| Crystal | Symmetry | System | Functional | Remark | Result |
|---|---|---|---|---|---|
| Sc2In3 intermetallic | P4/m | (100) face, film 3.5 angstroms in thickness | HISS | - | calculated band-gap energy 0.00 eV |
| Mo3S3I | R-3 | Br incorporated on the I sublattice (Br_I), site fraction 1/4 | PET-MAD-S 1.6 (machine-learned potential) | - | substitution energy -0.55 eV |
| TiTa intermetallic | P4/mmm | (101) face, film 10.3 angstroms in thickness | WC | - | calculated band-gap energy 0.00 eV |
| CoCu5Al intermetallic | I4mm | (100) face, film 5.2 angstroms in thickness | SevenNet-0 (machine-learned potential) | doubtful: the cells may differ in a second way, such as a distortion that only some of them made, so their differences needn't come from the stated change | E_surf 1.44 J m⁻² |